## wurtzite CdSe in P63mc
PBE results
bulk modulus: 45 GPa
measured: bulk modulus = 53 GPa